Crystal, Space group, Theory, B_0 [GPa]
intermetallic Ni2Cu3Cd4Zn3, Amm2, r2SCAN+rVV10, 122
MgZnGe2As4, I-4, r2SCAN+rVV10, 66